Calculated properties

At the r2SCAN+rVV10 with HSE06 band edges level, a Ge (100)/SrS2 (112) stack shows a valence band lineup (Ge measured from SrS2) of 1.37 eV and a conduction band lineup (Ge measured from SrS2) of -0.337 eV.

According to r2SCAN+rVV10 with HSE06 band edges, a Cu2SiSe3 (010)/CdZnTe2 (100) [zincblende (110)] stack has a valence band lineup (Cu2SiSe3 measured from CdZnTe2) of 0.331 eV and a conduction band lineup (Cu2SiSe3 measured from CdZnTe2) of 0.215 eV.

According to r2SCAN+rVV10 with HSE06 band edges, an InAs (100)/CaGa2As2 (11-20) stack has a valence band lineup (InAs measured from CaGa2As2) of -1.11 eV and a conduction band lineup (InAs measured from CaGa2As2) of -1.22 eV.

At the r2SCAN+rVV10 with HSE06 band edges level, a P (010)/MoSe2 (0001) stack shows a valence band lineup (P measured from MoSe2) of 0.873 eV and a conduction band lineup (P measured from MoSe2) of -0.136 eV.

At the r2SCAN+rVV10 with HSE06 band edges level, a BaAgSb (0001)/CdTe (111)B stack, lattice match 3 shows a valence band lineup (BaAgSb measured from CdTe) of 1.32 eV and a conduction band lineup (BaAgSb measured from CdTe) of 0.387 eV.

According to r2SCAN+rVV10 with HSE06 band edges, an YScO3 (001)/NaCl (110) stack, lattice match 3 has a valence band lineup (YScO3 measured from NaCl) of 1.30 eV and a conduction band lineup (YScO3 measured from NaCl) of 0.913 eV.

At the r2SCAN+rVV10 with HSE06 band edges level, a PbS (110)/PrScO3 (001) stack (remark: 4f levels left out) shows a valence band lineup (PbS measured from PrScO3) of 2.02 eV and a conduction band lineup (PbS measured from PrScO3) of -3.60 eV.

According to r2SCAN+rVV10 with HSE06 band edges, a Mg3P2O8 (011)/InF3 (01-12) stack has a valence band lineup (Mg3P2O8 measured from InF3) of 2.62 eV and a conduction band lineup (Mg3P2O8 measured from InF3) of 3.42 eV.

According to r2SCAN+rVV10 with HSE06 band edges, a RbSmS2 (0001)/SrS (100) stack (remark: 4f levels left out) has a valence band lineup (RbSmS2 measured from SrS) of 2.64 eV and a conduction band lineup (RbSmS2 measured from SrS) of 2.31 eV.

At the r2SCAN+rVV10 with HSE06 band edges level, Pna21 BiInO3(110) on Fm-3m MgO(100) shows a valence band lineup (BiInO3 measured from MgO) of -0.0670 eV and a conduction band lineup (BiInO3 measured from MgO) of -2.92 eV.

According to r2SCAN+rVV10 with HSE06 band edges, a hexagonal Si3N4 (10-10)/ZnSe (110) stack has a valence band lineup (Si3N4 measured from ZnSe) of -1.67 eV and a conduction band lineup (Si3N4 measured from ZnSe) of 1.78 eV.

According to r2SCAN+rVV10 with HSE06 band edges, Fd-3m Si(110) on Fm-3m CaF2(110), fit 2 has a valence band lineup (Si measured from CaF2) of 6.79 eV and a conduction band lineup (Si measured from CaF2) of -1.59 eV. In the lab, the interface of Si with CaF2 shows a conduction band offset of 2.3 eV (CaF2's edge is the higher, film, (111) face, XPS).

According to r2SCAN+rVV10 with HSE06 band edges, I4/mmm Cs2HgO2(001) on Pm-3m SrZrO3(100), fit 4 has a valence band lineup (Cs2HgO2 measured from SrZrO3) of 0.992 eV and a conduction band lineup (Cs2HgO2 measured from SrZrO3) of -0.449 eV.

According to r2SCAN+rVV10 with HSE06 band edges, a BaCu4S3 (011)/GaAs (110) stack has a valence band lineup (BaCu4S3 measured from GaAs) of 0.0277 eV and a conduction band lineup (BaCu4S3 measured from GaAs) of -0.412 eV.

At the r2SCAN+rVV10 with HSE06 band edges level, F-43m TbNiSb(110) on Fm-3m AgCl(110), fit 2 (remark: 4f levels left out) shows a valence band lineup (TbNiSb measured from AgCl) of 1.05 eV and a conduction band lineup (TbNiSb measured from AgCl) of -0.865 eV.

According to r2SCAN+rVV10 with HSE06 band edges, Fm-3m CaO(100) on Fm-3m BaTe(100), fit 2 has a valence band lineup (CaO measured from BaTe) of -1.19 eV and a conduction band lineup (CaO measured from BaTe) of 2.07 eV.

At the r2SCAN+rVV10 with HSE06 band edges level, a Cs2HgO2 (110)/ZnO (11-20) stack shows a valence band lineup (Cs2HgO2 measured from ZnO) of 0.156 eV and a conduction band lineup (Cs2HgO2 measured from ZnO) of 1.04 eV.

At the r2SCAN+rVV10 with HSE06 band edges level, a CdSiAs2 (101)/BaZrO3 (110) stack shows a valence band lineup (CdSiAs2 measured from BaZrO3) of 2.36 eV and a conduction band lineup (CdSiAs2 measured from BaZrO3) of -0.863 eV.

At the r2SCAN+rVV10 with HSE06 band edges level, Immm RbO(011) on Fd-3m Si(100), fit 2 shows a valence band lineup (RbO measured from Si) of -0.372 eV and a conduction band lineup (RbO measured from Si) of 2.01 eV.

According to r2SCAN+rVV10 with HSE06 band edges, a MgPdF6 (01-12)/TeO3 (01-12) stack has a valence band lineup (MgPdF6 measured from TeO3) of -0.182 eV and a conduction band lineup (MgPdF6 measured from TeO3) of 0.908 eV.

At the r2SCAN+rVV10 with HSE06 band edges level, an AlInAs2 (100) [zincblende (110)]/MgSc2S4 (110) stack shows a valence band lineup (AlInAs2 measured from MgSc2S4) of 1.06 eV and a conduction band lineup (AlInAs2 measured from MgSc2S4) of -0.152 eV.

According to r2SCAN+rVV10 with HSE06 band edges, P63/mmc MoTe2(0001) on R-3m RbPrSe2(10-14) (remark: 4f levels left out) has a valence band lineup (MoTe2 measured from RbPrSe2) of 0.0429 eV and a conduction band lineup (MoTe2 measured from RbPrSe2) of -1.26 eV.

According to r2SCAN+rVV10 with HSE06 band edges, Pca21 ZrO2(210) on I-42d CuGaS2(101) has a valence band lineup (ZrO2 measured from CuGaS2) of -3.30 eV and a conduction band lineup (ZrO2 measured from CuGaS2) of 0.0214 eV.

At the r2SCAN+rVV10 with HSE06 band edges level, a ZnGa2O4 (100)/SrS (100) stack shows a valence band lineup (ZnGa2O4 measured from SrS) of -2.12 eV and a conduction band lineup (ZnGa2O4 measured from SrS) of -1.12 eV.